DFT results

SeS2 (space group C2) by r2SCAN+rVV10 → volume 25.4 Å3/atom
ScNi3H (space group Pm-3m) by DFT-r2SCAN → density 7.20 g/cc, energy relative to competing phases 49 meV/atom, atomization energy per atom 4.41 eV atom⁻¹
tetragonal hafnium dioxide(102) surface by DFT-r2SCAN → γ_surf 1.29 J/m2
orthorhombic SrFe₂O₅ (space group #55) by r2SCAN+U → computed band-gap energy 0.40 eV
orthorhombic Zr₂Fe₂In (space group #65) by DFT-r2SCAN → bulk modulus B0 107 GPa
trigonal La₃NiO₄ (space group #164) by DFT-r2SCAN (remark: the magnetic order is undecided) → maximum local moment m_max 0.24 μB, saturation magnetisation μ_0M_s 0.01 T, absolute value of the spin polarization at EF 25 %, energy gain of the FM state over the most stable alternative spin configuration 1 meV per magnetic atom
orthorhombic HfPtGe (space group #62) by DFT-r2SCAN → net spin moment 0.00 μ_B/atom
MnRu3 (space group Pm-3m), (110) surface by DFT-r2SCAN → γ_surf 2.60 J/m2